Simulation summary

Compound, Case, Theory, Remark, Result
excess W atom in non-crystalline Si3N4, "in the +4 charge state, mean over the most stable site of each cell", DFT (r2SCAN), a learned potential made the glass; the guest binds to a flaw of the glass in some cells, Bader charge of W 2.02 e; net spin moment 1.5 μB
pristine W(110), "surface W atom (bonded to 10 W, and to Cl and Si of the adsorbate; 0.1 Å above the adsorbate-free surface's top heavy atom; one of 2 alike) beside the adsorbed product of the step SiCl4 → SiCl3* + Cl*, coverage 0.88 × 10¹⁴ cm⁻²", r2SCAN on r2SCAN+rVV10 geometries, the product may have lower forms, "Bader charge of W (ground state) 0.17 e; Bader charge of W (with the core hole, counting its charge) -0.41 e; range of the initial-state W 4f7/2 shifts over the like atoms (highest less lowest) 0.05 eV"
bare C54-TiSi2(001), "W atom (in C6O5W; bonded to 6 C) of reacted W(CO)6 (split into C6O5W (on Si and Ti) and O (on Si and Ti)), coverage 0.64 per nm²", r2SCAN on r2SCAN+rVV10 geometries, "the thin slab distorts; the surface is metastable, as it has a lower form; other products may be lower", "Bader charge of W (ground state) 1.56 e; Bader charge of W (with the core hole, counting its charge) 1.27 e; adsorbate's gain of Bader electrons with the core hole (which overstates the charge transfer) 0.65"
monoclinic hafnium dioxide, "La atom occupying a Hf lattice site paired with a W atom occupying a Hf lattice site, charge +1, atom: W with 7 O at 1.86 to 2.24 Å, part of the defect", DFT (r2SCAN), -, Bader charge of W (ground state) 3.03 e
one extra W atom in porous carbon-doped silicon oxide (SiCOH) with two methyl groups for each three Si, "defect charge 0, ensemble average over cells", DFT (r2SCAN), the glass is a bond-switching model, Bader charge of W (at the start of migration) 1.76 e; net spin moment (at the start of migration) 0.7 μB; distance from W to its nearest atom (at the start of migration) 1.69 Å; strain energy of the glass (at the start of migration) 11.88 eV